BEEF-vdW predicts that HfSe [P-6m2] (on the lattice of TiSe) has an average DOS within approximately ±0.2 eV of the Fermi level of 0.083 states/eV per atom.